1. monoclinic IrMnLa2N4 (C2/m): r2SCAN meta-GGA largest local moment 2.10 Bohr magnetons, magnetization 0.00 T, unsigned degree of spin polarisation at EF 0.00 %, energy of the lowest non-ferromagnetic order relative to the ferromagnetic state -143.4 meV per magnetic atom
2. monoclinic Bi3ScAs4 (Pc): r2SCAN+rVV10 formation energy per atom -0.38 eV per atom
3. trigonal Sc2B (P-3m1): r2SCAN meta-GGA D_calc 3.22 g/cm^3, ΔE vs. competing phases 23 meV atom⁻¹, E_coh 5.18 eV per atom, DOS at EF 0.57 per eV per atom
4. cubic Fe16Nb15Sb16 (I-43m): r2SCAN meta-GGA bulk elastic modulus 161 GPa
5. Co7(CO3)(P2O7)3 (P-1): r2SCAN+U average potential for lithium uptake down to 1.5 V 2.77 V, gravimetric Li capacity (1.5 V lower cut-off) 485 mAh/g, ΔV/V (Li half-cell, discharged to 1.5 V) 30 %, fraction of the capacity that full reduction of Co could account for 78 %
6. trigonal SnZn3Se5 (P3m1): r2SCAN+rVV10 V/N 23.8 Å3/atom
7. triclinic Rb10MnGa9O24H4 (P1): r2SCAN+rVV10 bulk elastic modulus 42 GPa
8. MnCr2VTe6 (R-3), (0001) surface: r2SCAN meta-GGA work function Φ 4.20 eV